First-principles data

crystal  system  functional  highest occupied level of the slab (before the step, relative to vacuum) [eV]  lowest unoccupied level of the slab (before the step, relative to vacuum) [eV]  highest occupied level of the slab (after the step, with any gaseous product gone, relative to vacuum) [eV]  lowest unoccupied level of the slab (after the step, with any gaseous product gone, relative to vacuum) [eV]
α-cristobalite SiO2(101) surface with 4.9 single silanol groups/nm²  reaction O-Si(OMe)3* + H2O → O-Si(OH)(OMe)2* + MeOH (co-reactant's ligand exchange; following O-H* + Si(OMe)4 → O-Si(OMe)3* + MeOH; the grafted Si is bonded to one O of the surface), 1.63 nm² supercell  r2SCAN+rVV10  -7.34  -1.09  -7.51  -1.24